First-principles data

Formula & Symmetry & Case & Functional & Remark & Result \\
\hline
aluminum nitride & - & Pt atom occupying an Al lattice site, charge +2, spin 1/2, about Cs symmetry & PBEsol on HSE06 geometries & - & net spin on all the Al atoms 0.07 electrons; net spin on all the N atoms 0.56 electrons; net spin on all the Pt atoms 0.38 electrons \\
θ-Al2O3 & C2/m & N on O's site next to interstitial H, charge -1, spin 1/2, on the O site with 3 Al at a mean 1.83 Å, about Cs symmetry & r²SCAN on HSE06 geometries & this charge is never the stable one & net spin on all the Al atoms 0.34 electrons; net spin on all the H atoms 0.26 electrons; net spin on all the N atoms 0.12 electrons; net spin on all the O atoms 0.27 electrons \\